Calculated properties

At the hybrid DFT (HSE06) level, Sn substituting for Ga (site 1 of 3) in GaAlAs2 (P3m1) (1 in 12) (remark: doubtful) shows a calculated width of the largest electronic gap close to EF of 1.140 eV, a cell spin magnetic moment of 0.000 μB and a maximum site-projected spin moment of 0.000 μB. At the HSEsol level, a (11-20) surface slab of MgSc2Au4In (≈12-Å-thick layer, film plane {110} in the underlying cubic frame, outermost In exchanged for Sn) shows a vacuum work function of 4.05 eV. At the DFT (r2SCAN) level, In2GaBAs4 (Pmm2) shows a unit-cell parameter a of 3.965 Å, a unit-cell parameter b of 7.947 Å and a lattice parameter c of 5.814 Å. At the hybrid DFT (HSE06) level, CsRbAg6Te4 (C2/m) shows a formation energy of -0.48 eV/atom. At the optPBE-vdW level, a neutral Cu-on-Ir antisite in IrCo3Ag3Cu (P-4m2) (32-atom cell) shows a density of states within about 0.4 eV of the Fermi energy of 1.056 states/eV per atom, a spin polarization around the Fermi energy of -65.44 %, a cell spin magnetic moment of 22.04 μB and a maximum site-projected spin moment of 1.724 μB. At the hybrid DFT (HSE06) level, a neutral Au-on-Cu antisite in AuCu4 (C2/m) (30-atom cell, Au-rich) (remark: doubtful: it includes the strain energy of another functional's geometry) shows a defect formation enthalpy ΔHf of 0.18 eV. At the HSE06+D3(BJ) level, NbSn2S6 (C2/m) shows a density of states within about 0.2 eV of the Fermi energy of 0.172 states/eV per atom. At the r2SCAN+SOC level, the (110) surface of HfRu2Ge (Fm-3m) (6.6 Å film) shows a vacuum work function of 4.25 eV.